[r2SCAN] GaHf4Pd (P4/mcc), nickel substituting for palladium, 1/4 substitution: density of states within about 0.4 eV of the Fermi energy = 0.984 states/eV per atom
[vdW-DF3-opt2] Ge4Si3Sn7 (Cm), arsenic substituting for germanium (next to 3 Ge and 1 Sn), 1/12 substitution: density of states within about 0.4 eV of the Fermi energy = 0.161 states/eV per atom
[r²SCAN+SOC] Ge2Hf3SiTi3 (P31m), neutral titanium vacancy, periodic cell with 27 atoms: density of states within about 0.4 eV of the Fermi energy = 0.718 states/eV per atom
[LDA] In3Te (R-3m), neutral C interstitial, 28-atom cell: density of states within about 0.4 eV of the Fermi energy = 0.385 states/eV per atom